Simulation summary

Formula, System, Theory, Remark, Mean absolute nuclear quadrupole coupling constant C_Q of indium-115 across 7 sites where that atom is indium [MHz], Smallest ¹¹⁵In NMR quadrupolar coupling magnitude C_Q among 7 sites where the atom in question is indium [MHz], ¹¹⁵In C_Q magnitude (max. of 7 In sites) [MHz], 1σ variation over 7 In sites in the unsigned ¹¹⁵In NMR quadrupolar coupling C_Q [MHz], "Average absolute quadrupolar coupling constant C_Q of In-115, 4 sites bonded to 4 O and 1 H [MHz]", "Average absolute quadrupolar coupling constant C_Q of In-115, 3 sites bonded to 5 O and 1 H [MHz]"
amorphous In-Zn oxide (In:Zn = 1:1), nearest metal to an H on metal at an O vacancy holding one H (charge +1), HSE06 on r2SCAN geometries, "such values missed their lab check, which had only other elements; a learned potential made the glass; some sites include a lasting rearrangement of the glass", 216, 156, 269, 46, 222, 207